r²SCAN with half a core hole run on amorphous In-Ga-Zn oxide (In:Ga:Zn = 1:2:1), O atom (neighbours Ga at 1.87 Å (which has 4 O), Zn at 2.08 Å (4 O), In at 2.18 Å (6 O), In at 2.40 Å (6 O); 2.6 Å from the defect) at an O vacancy (charge +2; the missing O was bonded to 1 In and 2 Ga; nearest metals In at 2.4 Å, Ga at 2.4 Å, Zn at 2.7 Å, Zn at 2.8 Å and Zn at 3.0 Å), 1 eV broadening, energy scale calibrated to ZnO's measured peak (remark: such values missed their lab check; a learned potential made the glass) finished: onset of the O K-edge absorption (where the cross-section reaches 0.25 Mb) = 532.15 eV, centroid of the O K-edge absorption (over 528 to 548 eV) = 538.45 eV, peak energy of the O K-edge absorption (1st of 3 peaks) = 534.4 eV, peak energy of the O K-edge absorption (2nd of 3 peaks) = 537.7 eV, peak energy of the O K-edge absorption (3rd of 3 peaks) = 539.6 eV